TM run on Ag4Cu3 (space group R-3m), neutral N interstitial, 28-atom cell, Cu-rich (remark: doubtful: it includes the strain energy of another functional's geometry) finished: formation energy = 1.01 eV